DFT results

β-Al₃Dy (R3̄m) by DFT (PBEsol) (remark: 4f moments left out) -> net magnetic moment 0.0 μB/atom
TiMgDy₂O₆ (P2₁/c) by r2SCAN meta-GGA (remark: 4f moments left out) -> net magnetic moment 0.0 μB/atom
jadeite (AlNaSi₂O₆) (C2/c) by r2SCAN+rVV10 -> net magnetic moment 0.0 μB/atom
α-mercurous molybdate (C2/c) by r2SCAN+D4 -> net magnetic moment 0.0 μB/atom
SnZnCu₂TeSe₃ (Cm) by HSE06+D3 -> net magnetic moment 0.0 μB/atom
Pt₁₂Tb₂Si₇ (P3̄) by r2SCAN meta-GGA (remark: 4f moments left out) -> net magnetic moment 0.0 μB/atom
Bi₂Sr (Cmcm) by r2SCAN+rVV10 -> net magnetic moment 0.0 μB/atom
GaGeO3 (P-31m) by DFT (PBEsol) -> net magnetic moment 0.0 μB/atom
Cd₂CsCl₅ (Cmcm) by r2SCAN+rVV10 -> net magnetic moment 0.0 μB/atom
Sc₁₅Ta₁₆O₆₄As (C2) by r2SCAN meta-GGA -> net magnetic moment 0.0 μB/atom
Mg4HgS5 (I-4) by HSE06 hybrid DFT -> net magnetic moment 0.0 μB/atom
Sc2Zr5O13 (R3) by DFT (PBEsol) -> net magnetic moment 0.0 μB/atom
ZrTiAg (I4mm) by r2SCAN meta-GGA -> net magnetic moment 0.0 μB/atom
MnY₂₀Si₁₁ (Amm2) by DFT-LDA -> net magnetic moment 0.0 μB/atom
ZnHf₂Sb₃ (P4̄m2) by r2SCAN meta-GGA -> net magnetic moment 0.0 μB/atom
Cu12AuO4(PO4)3 (Cm) by r2SCAN meta-GGA (remark: the magnetic order is undecided) -> net magnetic moment 0.1 μB/atom
Ni₃Cu₃Li₄Te₂O₁₆ (Cm) by r2SCAN meta-GGA (remark: the magnetic order is undecided) -> net magnetic moment 0.1 μB/atom
Hf₁₆PbBa₁₅O₄₈ (Cm) by DFT (PBEsol) -> net magnetic moment 0.0 μB/atom
MnNa₂F₈ (Pnma) by r2SCAN+rVV10 (remark: the magnetic order is undecided) -> net magnetic moment 0.1 μB/atom
Co₂La₂Te (P6₃/mmc) by r2SCAN meta-GGA (remark: the magnetic order is undecided) -> net magnetic moment 0.5 μB/atom
Hf4InN2 (Cmcm) by r2SCAN meta-GGA -> net magnetic moment 0.0 μB/atom
ordered Mn₃Ge₀.₅Si₀.₅ (P4/mmm) by r2SCAN meta-GGA -> net magnetic moment 0.3 μB/atom
PuIr3B2 (P6/mmm) by r2SCAN meta-GGA -> net magnetic moment 0.0 μB/atom
PtCaSi (P2₁3) by r2SCAN meta-GGA -> net magnetic moment 0.0 μB/atom
Hf₃CuN₂ (P6₃/mmc) by r2SCAN meta-GGA -> net magnetic moment 0.0 μB/atom
ordered CdTe₀.₂₅Se₀.₇₅ (I4̄2m) by r2SCAN+rVV10 -> net magnetic moment 0.0 μB/atom
AsTe (Fm-3m) by r2SCAN+rVV10 -> net magnetic moment 0.0 μB/atom
WLuO₄ (P2/c) by HSE06 hybrid DFT -> net magnetic moment 0.0 μB/atom
In₂YSe₄ (R3̄m) by r2SCAN+rVV10 -> net magnetic moment 0.0 μB/atom
Al₄MnCdSe₈ (P4̄) by r2SCAN meta-GGA -> net magnetic moment 0.0 μB/atom
strontium zinc oxide (Pnma) by PBE0 -> net magnetic moment 0.0 μB/atom
ZnSr₃ON₂ (P4/mmm) by r2SCAN+rVV10 -> net magnetic moment 0.0 μB/atom